Simulation summary

- adsorbed Al(CH<sub>3</sub>)I<sub>2</sub> on Al-terminated Al<sub>3</sub>Ta(110): detailed balance with unit sticking on r2SCAN+rVV10//rev-vdW-DF2 (remark: the same calculation in rev-vdW-DF2 missed its lab check on binding energies) log10 of the desorption rate constant in s⁻¹ (200 °C) -6.0, log10 of the desorption rate constant in s⁻¹ (300 °C) -1.9, log10 of the desorption rate constant in s⁻¹ (400 °C) 0.9
- RuCl3(ads) on RuAl(100) with Al termination: detailed balance with unit sticking on rev-vdW-DF2 (remark: this method missed its lab check on binding energies; a bond is so stretched that an adsorbate may be little more than its pieces; some starts fell apart, so it may be short-lived) log10 of the desorption rate constant in s⁻¹ (200 °C) -44.0, log10 of the desorption rate constant in s⁻¹ (300 °C) -33.2, log10 of the desorption rate constant in s⁻¹ (400 °C) -25.6
- AlBrCl2 adsorbed on Al-terminated γ-TiAl(110): detailed balance with unit sticking on r2SCAN+rVV10//rev-vdW-DF2 (remark: the same calculation in rev-vdW-DF2 missed its lab check on binding energies; the slab's lower magnetic state isn't used) log10 of the desorption rate constant in s⁻¹ (200 °C) -5.2, log10 of the desorption rate constant in s⁻¹ (300 °C) -1.3, log10 of the desorption rate constant in s⁻¹ (400 °C) 1.3
- CH3CHCH2 adsorbed on Si-terminated hexagonal MoSi2(10-11): detailed balance with unit sticking on RPBE//rev-vdW-DF2 (remark: the same calculation in rev-vdW-DF2 missed its lab check on binding energies) log10 of the desorption rate constant in s⁻¹ (200 °C) 11.2, log10 of the desorption rate constant in s⁻¹ (300 °C) 12.3, log10 of the desorption rate constant in s⁻¹ (400 °C) 13.1
- SiI3N(C(CH3)(NCH(CH3)2))(CH(CH3)2) adsorbed on Co/Si-terminated CoSi2(110): detailed balance with unit sticking on rev-vdW-DF2 (remark: this method missed its lab check on binding energies; a lower, chelated state may have been missed) log10 of the desorption rate constant in s⁻¹ (200 °C) 10.3, log10 of the desorption rate constant in s⁻¹ (300 °C) 11.8, log10 of the desorption rate constant in s⁻¹ (400 °C) 12.8
- AlCl3 adsorbed on Rh(211): detailed balance with unit sticking on RPBE//rev-vdW-DF2 (remark: the same calculation in rev-vdW-DF2 missed its lab check on binding energies; some starts fell apart, so it may be short-lived) log10 of the desorption rate constant in s⁻¹ (200 °C) -0.2, log10 of the desorption rate constant in s⁻¹ (300 °C) 2.7, log10 of the desorption rate constant in s⁻¹ (400 °C) 4.7
- BH<sub>2</sub>OH/Mo(111): detailed balance with unit sticking on rev-vdW-DF2 (remark: this method missed its lab check on binding energies) log10 of the desorption rate constant in s⁻¹ (200 °C) -3.1, log10 of the desorption rate constant in s⁻¹ (300 °C) 0.4, log10 of the desorption rate constant in s⁻¹ (400 °C) 2.9
- CH<sub>3</sub>NCH<sub>2</sub>/θ-CuAl<sub>2</sub>(001) (Al-terminated): detailed balance with unit sticking on optB88-vdW//rev-vdW-DF2 (remark: the same calculation in rev-vdW-DF2 missed its lab check on binding energies) log10 of the desorption rate constant in s⁻¹ (200 °C) -7.4, log10 of the desorption rate constant in s⁻¹ (300 °C) -3.0, log10 of the desorption rate constant in s⁻¹ (400 °C) 0.1
- CH<sub>3</sub>CH<sub>2</sub>CH<sub>2</sub>CH<sub>3</sub>/Ni(111): detailed balance with unit sticking on r2SCAN+rVV10//rev-vdW-DF2 (remark: the same calculation in rev-vdW-DF2 missed its lab check on binding energies) log10 of the desorption rate constant in s⁻¹ (200 °C) 9.7, log10 of the desorption rate constant in s⁻¹ (300 °C) 10.6, log10 of the desorption rate constant in s⁻¹ (400 °C) 11.3
- SiI4 adsorbed on Si-terminated C54-TiSi2(111): detailed balance with unit sticking on rev-vdW-DF2 (remark: this method missed its lab check on binding energies) log10 of the desorption rate constant in s⁻¹ (200 °C) 9.2, log10 of the desorption rate constant in s⁻¹ (300 °C) 10.4, log10 of the desorption rate constant in s⁻¹ (400 °C) 11.3
- AlH<sub>3</sub>(N(CH<sub>3</sub>)<sub>3</sub>)/CoAl(110) (Al/Co termination): detailed balance with unit sticking on optB88-vdW//rev-vdW-DF2 (remark: the same calculation in rev-vdW-DF2 missed its lab check on binding energies) log10 of the desorption rate constant in s⁻¹ (200 °C) -17.3, log10 of the desorption rate constant in s⁻¹ (300 °C) -11.3, log10 of the desorption rate constant in s⁻¹ (400 °C) -7.2
- CO on Ni/Si-terminated NiSi(111): detailed balance with unit sticking on rev-vdW-DF2 (remark: this method missed its lab check on binding energies) log10 of the desorption rate constant in s⁻¹ (200 °C) 5.8, log10 of the desorption rate constant in s⁻¹ (300 °C) 7.6, log10 of the desorption rate constant in s⁻¹ (400 °C) 8.7
- SiCl2 adsorbed on Si-terminated tetragonal WSi2(112): detailed balance with unit sticking on r2SCAN+rVV10//rev-vdW-DF2 (remark: the same calculation in rev-vdW-DF2 missed its lab check on binding energies) log10 of the desorption rate constant in s⁻¹ (200 °C) -9.7, log10 of the desorption rate constant in s⁻¹ (300 °C) -5.1, log10 of the desorption rate constant in s⁻¹ (400 °C) -1.8
- adsorbed SiCl<sub>3</sub>OH on Si-terminated Mo<sub>3</sub>Si(110): detailed balance with unit sticking on r2SCAN+rVV10//rev-vdW-DF2 (remark: the same calculation in rev-vdW-DF2 missed its lab check on binding energies) log10 of the desorption rate constant in s⁻¹ (200 °C) 10.7, log10 of the desorption rate constant in s⁻¹ (300 °C) 11.7, log10 of the desorption rate constant in s⁻¹ (400 °C) 12.4
- SiH4 adsorbed on Sc/Si-terminated ScSi(010) (axes c < a < b): detailed balance with unit sticking on rev-vdW-DF2 (remark: this method missed its lab check on binding energies) log10 of the desorption rate constant in s⁻¹ (200 °C) 4.1, log10 of the desorption rate constant in s⁻¹ (300 °C) 6.0, log10 of the desorption rate constant in s⁻¹ (400 °C) 7.4
- HF on Si/Ti-terminated Ti<sub>5</sub>Si<sub>3</sub>(0001): detailed balance with unit sticking on optB88-vdW//rev-vdW-DF2 (remark: the same calculation in rev-vdW-DF2 missed its lab check on binding energies; the program warned about an electronic state) log10 of the desorption rate constant in s⁻¹ (200 °C) 9.1, log10 of the desorption rate constant in s⁻¹ (300 °C) 10.0, log10 of the desorption rate constant in s⁻¹ (400 °C) 10.7
- SiHCl<sub>3</sub>/Ru(0001): detailed balance with unit sticking on rev-vdW-DF2 (remark: this method missed its lab check on binding energies; some starts fell apart, so it may be short-lived) log10 of the desorption rate constant in s⁻¹ (200 °C) 10.8, log10 of the desorption rate constant in s⁻¹ (300 °C) 11.6, log10 of the desorption rate constant in s⁻¹ (400 °C) 12.2
- SiF<sub>2</sub> adspecies on the Si-terminated (011) surface of IrSi (cell axes b < a < c): detailed balance with unit sticking on r2SCAN+rVV10//rev-vdW-DF2 (remark: the same calculation in rev-vdW-DF2 missed its lab check on binding energies) log10 of the desorption rate constant in s⁻¹ (200 °C) -18.4, log10 of the desorption rate constant in s⁻¹ (300 °C) -12.3, log10 of the desorption rate constant in s⁻¹ (400 °C) -8.0
- AlH3(N(CH3)3) adsorbed on Al/Ir-terminated IrAl(110): detailed balance with unit sticking on rev-vdW-DF2 (remark: this method missed its lab check on binding energies) log10 of the desorption rate constant in s⁻¹ (200 °C) -21.1, log10 of the desorption rate constant in s⁻¹ (300 °C) -14.5, log10 of the desorption rate constant in s⁻¹ (400 °C) -9.9
- iPr-dad adsorbed on Al/Ni-terminated NiAl(110), iPr-dad: 1,4-diisopropyl-1,4-diazabutadiene: detailed balance with unit sticking on r2SCAN+rVV10//rev-vdW-DF2 (remark: the same calculation in rev-vdW-DF2 missed its lab check on binding energies) log10 of the desorption rate constant in s⁻¹ (200 °C) -5.8, log10 of the desorption rate constant in s⁻¹ (300 °C) -1.4, log10 of the desorption rate constant in s⁻¹ (400 °C) 1.6
- WF<sub>6</sub>/W(110): detailed balance with unit sticking on r2SCAN+rVV10//rev-vdW-DF2 (remark: the same calculation in rev-vdW-DF2 missed its lab check on binding energies; an adsorbed state has a lower form, perhaps behind a barrier; some starts fell apart, so it may be short-lived) log10 of the desorption rate constant in s⁻¹ (200 °C) -1.5, log10 of the desorption rate constant in s⁻¹ (300 °C) 1.4, log10 of the desorption rate constant in s⁻¹ (400 °C) 3.4
- SiH<sub>2</sub>I<sub>2</sub> adspecies on the Si-terminated (011) surface of PtSi (cell axes b < a < c): detailed balance with unit sticking on optB88-vdW//rev-vdW-DF2 (remark: the same calculation in rev-vdW-DF2 missed its lab check on binding energies) log10 of the desorption rate constant in s⁻¹ (200 °C) 10.3, log10 of the desorption rate constant in s⁻¹ (300 °C) 11.3, log10 of the desorption rate constant in s⁻¹ (400 °C) 12.0
- Al(CH<sub>3</sub>)Cl<sub>2</sub> on Al/Rh-terminated RhAl(110): detailed balance with unit sticking on optB88-vdW//rev-vdW-DF2 (remark: the same calculation in rev-vdW-DF2 missed its lab check on binding energies; some starts fell apart, so it may be short-lived) log10 of the desorption rate constant in s⁻¹ (200 °C) -1.6, log10 of the desorption rate constant in s⁻¹ (300 °C) 1.5, log10 of the desorption rate constant in s⁻¹ (400 °C) 3.7
- SiH<sub>3</sub>CH<sub>3</sub>* on mixed Ru/Si-terminated RuSi(110) (CsCl structure): detailed balance with unit sticking on rev-vdW-DF2 (remark: this method missed its lab check on binding energies) log10 of the desorption rate constant in s⁻¹ (200 °C) -0.8, log10 of the desorption rate constant in s⁻¹ (300 °C) 2.2, log10 of the desorption rate constant in s⁻¹ (400 °C) 4.2